DFT results

DFT-r2SCAN predicts that Al_{La}^0 in hexagonal La3VAlS7 (P63, No. 173) (24-atom cell, from the pure elements) (remark: not the ground state) has a formation energy of 4.79 eV.
vdW-DF-C09 gives Va_{V}^0 in tetragonal Ti5VAu2 (P-4m2, No. 115) (32-atom cell, from the pure elements) (remark: doubtful: it includes the strain energy of another functional's geometry) a formation energy of 2.64 eV.
DFT-r2SCAN gives a neutral Mg-on-Ag antisite in Mg4RhPd2Ag (R-3m) (32-atom cell, from the pure elements) a formation energy of 0.41 eV.
MACE-MPA-0 (machine-learned potential) predicts that Vac_{Al}^0 (site 2 of 2) in tetragonal La5InAl4 (P4/mmm, No. 123) (40-atom cell, from the pure elements) has a formation energy of 1.04 eV.
PET-OMat-S (machine-learned potential) gives Va_{V}^0 in orthorhombic V2MoGe6 (C222, No. 21) (36-atom cell, from the pure elements) a formation energy of 1.78 eV.
DFT-r2SCAN predicts that Vac_{Ni}^0 in hexagonal YPt3Ni2 (P6/mmm, No. 191) (36-atom cell, from the pure elements) has a formation energy of 0.72 eV.
DFT-HSE06 gives Vac_{Nb}^0 in cubic ZrNbMn4 (F-43m, No. 216) (24-atom cell, from the pure elements) (remark: doubtful: it includes the strain energy of another functional's geometry) a formation energy of 3.96 eV.
TM gives a neutral C vacancy (site 2 of 6) in WMoSi4C6 (P3m1) (48-atom cell, from the pure elements) (remark: doubtful: it includes the strain energy of another functional's geometry) a formation energy of 1.97 eV.
DFT-HSE06 predicts that Vac_{Cu}^0 in cubic NbCo4Cu (F-43m, No. 216) (24-atom cell, from the pure elements) (remark: doubtful: it includes the strain energy of another functional's geometry) has a formation energy of 1.66 eV.
MACE-MPA-0 (machine-learned potential) gives Vac_{Zr}^0 in tetragonal MgZr2Pt2 (P4/mbm, No. 127) (30-atom cell, from the pure elements) a formation energy of 3.19 eV.
DFT-r2SCAN predicts that Vac_{Ga}^0 in hexagonal HfCo2Ga (P63/mmc, No. 194) (32-atom cell, from the pure elements) (remark: doubtful: the cells may be in different spin or electronic states, so their differences needn't come from the stated change) has a formation energy of 1.65 eV.
PET-OMat-S (machine-learned potential) gives Vac_{Ta}^0 in monoclinic TaMo4Si3 (C2/c, No. 15) (32-atom cell, from the pure elements) a formation energy of 1.55 eV.
r2SCAN+rVV10 gives Ni_{Cu}^0 (site 2 of 2) in tetragonal Sc4NiCu3 (P4/mmm, No. 123) (32-atom cell, from the pure elements) a formation energy of -0.39 eV.
DFT-PBEsol gives Vac_{O}^0 (6-fold site) in monoclinic Na2ScCrO4 (P2/m, No. 10) (32-atom cell, from the pure elements) a formation energy of 6.01 eV.
r2SCAN+D3(BJ)-ATM gives Ge_{i}^0 in tetragonal Y2Pt4Ge3Si (P-4m2, No. 115) (30-atom cell, from the pure elements) (remark: doubtful: it includes the strain energy of another functional's geometry) a formation energy of 2.30 eV.
DFT-HSE06 gives a neutral Ag vacancy (site 1 of 2) in Ag4Zn3 (I4/mmm) (35-atom cell, Zn-rich) (remark: doubtful: it includes the strain energy of another functional's geometry) a formation energy of 0.36 eV.
vdW-DF-cx predicts that Pd_{i}^0 in hexagonal CaPd4Al6 (P-6m2, No. 187) (33-atom cell, from the pure elements) (remark: doubtful: it includes the strain energy of another functional's geometry) has a formation energy of 0.37 eV.
PET-OMat-S (machine-learned potential) predicts that Ta_{i}^0 in trigonal TaNbSi3C5 (P3m1, No. 156) (40-atom cell, from the pure elements) has a formation energy of 4.15 eV.
DFT (LDA) gives S_{i}^0 in rhombohedral Cd8S7Se (R3m, No. 160) (48-atom cell, from the pure elements) (remark: doubtful: it includes the strain energy of another functional's geometry) a formation energy of 1.24 eV.
PET-MAD-S 1.6 (machine-learned potential) predicts that Vac_{Mg}^0 in rhombohedral Mg2Zn3Al (R-3m, No. 166) (24-atom cell, from the pure elements) has a formation energy of 0.96 eV.
r2SCAN+rVV10 predicts that Vac_{Ti}^0 (site 2 of 3) in hexagonal MgTi5 (P-6m2, No. 187) (24-atom cell, Ti-rich) (remark: doubtful: it includes the strain energy of another functional's geometry) has a formation energy of 2.66 eV.
AM05 gives Vac_{Co}^0 in orthorhombic MgCoCuO4 (Imma, No. 74) (28-atom cell, from the pure elements) (remark: doubtful: it includes the strain energy of another functional's geometry) a formation energy of 5.14 eV.
r2SCAN+SOC gives a neutral Pt vacancy in Pt3Pd3GeSi2 (P3) (27-atom cell, from the pure elements) (remark: doubtful: it includes the strain energy of another functional's geometry) a formation energy of 1.33 eV.
DFT-r2SCAN predicts that Vac_{Sr}^0 in trigonal BaSrPt (P3m1, No. 156) (27-atom cell, from the pure elements) has a formation energy of 2.49 eV.
MACE-MPA-0 (machine-learned potential) gives Vac_{Al}^0 (site 4 of 6) in triclinic Ga4Al6P5Sb5 (P1, No. 1) (40-atom cell, from the pure elements) a formation energy of 1.67 eV.
PET-OMat-S (machine-learned potential) gives a neutral Mn vacancy in a sheet of MnSnS4 (36-atom cell, from the pure elements) a formation energy of 5.46 eV.
DFT-PBEsol predicts that Vac_{Pd}^0 (13-fold site) in triclinic Pd8Si2S (P-1, No. 2) (33-atom cell, from the pure elements) (remark: doubtful: it relaxed to a cell whose proportions differ from the given one's by over 8%) has a formation energy of 0.99 eV.
DFT (LDA) gives Vac_{Te}^0 (site 7 of 8) in monoclinic Ge2BiSb3Te8 (Cm, No. 8) (42-atom cell, from the pure elements) (remark: doubtful: it includes the strain energy of another functional's geometry) a formation energy of 1.82 eV.
DFT-PBEsol predicts that Vac_{Ca}^0 (next to 3 Al and 4 Si) in orthorhombic Ca4Al3Si (Pmm2, No. 25) (32-atom cell, from the pure elements) has a formation energy of 2.67 eV.
DFT-PBEsol predicts that a neutral O vacancy (site 3 of 4) in MgV3O4F4 (Pm) (24-atom cell, from the pure elements) has a formation energy of 4.81 eV.
DFT-PBEsol predicts that Vac_{S}^0 in rhombohedral Ac2SH4 (R-3m, No. 166) (49-atom cell, from the pure elements) has a formation energy of 4.65 eV.
DFT-HSE06 predicts that a neutral Cd vacancy in TlCdF2Cl (P4mm) (30-atom cell, from the pure elements) (remark: doubtful: it includes the strain energy of another functional's geometry) has a formation energy of 3.75 eV.